DFT results

formula; space group; case; method; remark; result
reduced-density amorphous InGaZnO4 (ρ = 5.24 g cm⁻³); -; "H atom (neighbours Zn at 1.74 Å (which has 3 O), In at 1.94 Å (3 O); nearest O at 3.05 and 3.08 Å) at an O vacancy holding one H (charge 0; as H on metal; the missing O was bonded to 2 In and 2 Zn; nearest metals In at 1.8 Å, In at 2.2 Å, Zn at 2.3 Å, Zn at 2.5 Å and Ga at 4.0 Å)"; HSE06 on r2SCAN geometries; "not checked against measurements; a learned potential made the glass; this form is never the stable one in HSE06"; "isotropic ¹H hyperfine coupling 138 MHz; principal ¹H hyperfine value (smallest in size) 135 MHz; principal ¹H hyperfine value (middle in size) 136 MHz; principal ¹H hyperfine value (largest in size) 143 MHz"
LaRuGe; P4/nmm; r2SCAN structure; r2SCAN with spin–orbit coupling + Boltzmann transport with a constant mean free path; not checked against measurements; "transverse orbital magnetoresistance Δρ/ρ (averaged over three axes, with field times mean free path at 100 T nm) 1.0 %; transverse orbital magnetoresistance Δρ/ρ (averaged over three axes, with field times mean free path at 1000 T nm) 33 %; longitudinal orbital magnetoresistance Δρ/ρ (averaged over three axes, with field times mean free path at 100 T nm) 0.60 %; longitudinal orbital magnetoresistance Δρ/ρ (averaged over three axes, with field times mean free path at 1000 T nm) 13 %"
amorphous SiO2 film surface with an areal OH density of 4.1/nm²; -; reaction O-H* + TiBr4 → O-TiBr3* + HBr, in-plane cell area 1.45 nm², pressure of the gas 10 Pa; transition-state theory on rev-vdW-DF2//r2SCAN+rVV10; "this method missed its lab check on sticking probabilities; a higher saddle may lie on the way; a lower path may exist; one patch of a glass that a learned potential made; the slab has a lower form"; "log10 of the reverse rate constant in s⁻¹ (250 °C) 9.7; log10 of the reaction probability per collision (250 °C) -4.0"
reaction of [Mn(H2O)6]²⁺ with HO2⁻ in water to give [Mn(HO2)(H2O)5]⁺ and H2O; -; ligand, in any protonation state: peroxide; LC-ωPBE-D3(BJ)/SMD//B3LYP-D4 with no outer waters; "the same calculation in ωB97M-V/SMD missed its lab check; the method's mean absolute error on like measurements is 8.8 log units"; log10 of the binding constant at 25 °C 9.0
Li single atom + V_S(top) + V_S(bottom), nearest pair, in free-standing 1T-ZrS2 monolayer; -; -; RPBE on r2SCAN+rVV10 geometries; "not checked against measurements; the empty opening is metastable; assumes that the spin changes freely"; barrier to pass through the sheet from where it lands 1.47 eV
the reaction Me-amd* → CH3NC(CH3)NCH2* + H* on Ir(111); -; Me-amd: N,N'-dimethylacetamidinate; rev-vdW-DF2; not checked against measurements; reaction energy (each species adsorbed separately) -0.35 eV
Ti substituting for Ru at the coincidence interface of RuAl(110) with Ti-terminated TiN(111); -; solute coverage 1 atom per 1.64 nm², 13:21 coincidence cell, 11.3° rotation, TiN strained 1.7% and -1.2%; PBEsol; "the same calculation in r2SCAN missed its lab check; an idealized interface, with no sites tried inside the TiN; the conductor would break within itself first"; Rice-Wang change in the work of separation per solute atom (negative if embrittling) (solute on the RuAl fracture surface) -0.91 eV
(0001) face of ruthenium with 25% of its hcp hollows filled by oxygen in a 2×2 superstructure; -; "surface Ru atom (bonded to O and 9 Ru, and to Br of the adsorbate; 1.1 Å below the adsorbate-free surface's top heavy atom; one of 3 alike) beside adsorbed atomic Br, at a coverage of 0.99/nm²"; r2SCAN+rVV10; -; "bond length Ru-O 2.01 Å; shortest bond length Ru-Ru 2.59 Å; longest bond length Ru-Ru 2.83 Å; bond length Ru-Br (to the adsorbate) 2.60 Å"
wet chemical oxidation of the Ge-Si bond in SiGe (cluster model Ge(SiH3)F2-SiH3) by HO2⁻ in water; -; 3 more waters included explicitly, 1 mol dm⁻³ etchant, oxidation proceeds stepwise; r2SCAN-D4/SMD//B3LYP-D4; "this method missed its lab check; no saddle was found, so a constrained structure stands in for it"; Gibbs energy of the first transition state relative to the separated reactants (Ge-O forms, 25 °C) 19.3 kJ/mol
Al3Ni5; No. 65; antisite Ni on the Al sublattice (Ni_{Al}), Wyckoff multiplicity 4, site symmetry m2m, a < b; RPBE + dilute-defect thermodynamics; not checked against measurements; "effective (Arrhenius) formation energy at 300 °C (stoichiometric crystal) 0.92 eV; effective (Arrhenius) formation energy at 300 °C (0.2 at.% excess Al) 1.34 eV; effective (Arrhenius) formation energy at 300 °C (0.2 at.% excess Ni) 0.51 eV"
a vacancy of O at the 180° domain wall on (010) in polar orthorhombic (Pca21) HfO2; -; with the tetragonal pattern kept and the polar layers in register, charge +2, defect at (0.25, 0.25, 0.25) of the non-polar parent's cell, 4-fold O site, one defect per 53 Å² of wall, wall moving with oxygen staying in its cation tetrahedron; r2SCAN on r2SCAN+rVV10 geometries; "not checked against measurements; the wall slides freely from some places; uncorrected for its images' field, which can attract the wall"; "highest overall climb for the wall to pass the defect (easier direction) 1.020 eV; highest overall climb for the wall to pass the defect (harder direction) 1.021 eV"
W (tungsten); No. 229; under uniaxial compression along [111], all other stress components relaxed; r2SCAN; -; "distance between the W-W neighbours that the load stretches most (at 0% compressive strain) 2.743 Å; distance between the W-W neighbours that the load stretches most (at 0.8% compressive strain) 2.746 Å; distance between the W-W neighbours that the load stretches most (at 2% compressive strain) 2.751 Å; distance between the W-W neighbours that the load stretches most (at 4% compressive strain) 2.759 Å; distance between the W-W neighbours that the load stretches most (at 6% compressive strain) 2.769 Å; distance between the W-W neighbours that the load stretches most (at 8% compressive strain) 2.777 Å"
gas-phase dissociative ionization e⁻ + Ru(Me-amd)2(CO)2 → Ru(Me-amd)(CO)2⁺ + Me-amd + 2 e⁻; -; Me-amd: N,N'-dimethylacetamidinato; PBE0-D3(BJ)//ωB97X-D3(BJ); "not checked against measurements; a ground state's spin is unsure"; thermochemical threshold energy at 0 K 10.03 eV
gas-phase reaction Ti(MeCp)(NH2)3 → Ti(MeCp)(NH2)2 + NH2; -; -; ωB97M-V//PBE0-D3(BJ); "not checked against measurements; unsure, as CCSD(T) disagrees"; "bond dissociation enthalpy at 298 K 298.3 kJ/mol; Gibbs energy of reaction at 298 K and 1 bar 249 kJ/mol; Gibbs energy of reaction at 500 K and 1 bar 216 kJ/mol; Gibbs energy of reaction at 700 K and 1 bar 184 kJ/mol"
aqueous-phase reaction Si(GeH3)2(OH)-SiH3 + HF2⁻ (Si–Si cleavage, SiGe cluster model); -; associative attack at 1 molar etchant, with 3 more water molecules included explicitly; ωB97M-V/C-PCM//B3LYP-D4; "this method missed its lab check; the vibrations don't confirm a saddle"; Gibbs energy of the third transition state relative to the separated reactants (H transfer, 25 °C) 68.2 kJ/mol
[HfCl3(H2O)5]⁺(aq) + Cl⁻(aq) ⇌ [HfCl4(H2O)2](aq) + 3 H2O; -; -; PBE0-D3(BJ)/SMD//B3LYP-D4 with 12 explicit outer waters; "the same calculation in ωB97M-V/SMD missed its lab check; the method's mean absolute error on like measurements is 2.2 log units"; log10 of the binding constant at 25 °C 4.7
4H-silicon carbide; -; Fe at an interstitial site (Fe_{i}), total magnetic moment 0 μB for q = +2 and 1 μB for q = +1, metastable configuration at q = +1; HSE06; a lower electronic state was found; "transition level above valence band (+2/+1) 1.21 eV; transition level below conduction band (+2/+1) 1.93 eV"
gas-phase ligand exchange between AlF3 and Al(CH3)3 to form Al(CH3)F2 and Al(CH3)2F; -; -; ωB97X-D3(BJ); -; "Al-F distance (reacting bond in the first reactant) 1.64 Å; Al-F Mayer bond order (reacting bond in the first reactant) 1.15; Hirshfeld charge on the Al in the first reactant 0.86 e; Al-C distance (reacting bond in the second reactant) 1.96 Å; Al-C Mayer bond order (reacting bond in the second reactant) 1.05; Hirshfeld charge on the Al in the second reactant 0.59 e"
Ag; Fm-3m; free-standing 1.16 nm thick (110) film, 8 atomic layers, 300 K, current along [001]; r2SCAN; not checked against measurements; "ballistic conductance per width (Fermi level shifted by -0.2 eV) 11.4 G₀/nm; ballistic conductance per width (Fermi level shifted by -0.1 eV) 11.7 G₀/nm; ballistic conductance per width (Fermi level shifted by +0.1 eV) 11.4 G₀/nm; ballistic conductance per width (Fermi level shifted by +0.2 eV) 11.5 G₀/nm"
interstitial H in the Al2O3/Si(001) interface region; -; 1.5 Å into the amorphous Al2O3 from interface 2, the lower (001) face of Si against Al2O3, bonded to 1 O at charge +1, bonded to 1 Si at charge -1; HSE06; "one site in one model; its depth differs with its charge; this method missed its lab check; includes rebonding"; mass-weighted displacement ΔQ between the charge states (+1/-1) 8.6 amu^½ Å
interstitial F in amorphous Ga2O3; -; at a site where it rests at charge -1 as a fluoride ion, with F bonded to Ga at 2.07 Å, Ga at 2.18 Å, Fermi level at the conduction band minimum, against ½F2; HSE06 (relaxed in HSE06); "a learned potential made the glass; not checked against measurements; one site in one model"; formation energy (charge -1) -3.52 eV
oxygen vacancy in amorphous indium–gallium–zinc oxide (In:Ga:Zn atomic ratio 1:1:2); -; structure 4, 162 atoms per cell; DD-PBE0; "a learned potential made the glass; not checked against measurements; corrected for the glass's own relaxation"; long-range migration barrier from the deepest site (charge +2) 1.10 eV
chd adsorbed on Rh(111) precovered with 1.9 acac per nm²; -; 1.57 nm² cell, acac: acetylacetonate, chd: 1,3-cyclohexadiene; RPBE//rev-vdW-DF2; the same calculation in rev-vdW-DF2 missed its lab check on clean surfaces; adsorption energy (negative if bound) 0.21 eV
Rh2Si; No. 62; (100) facet, outer planes as cut: Si/Rh/Rh/Rh at depths of 0.0/0.3/1.1/1.3 Å, axes: 5.5 × 3.9 × 7.4 Å; rev-vdW-DF2; not checked against measurements; surface energy 2.56 J/m2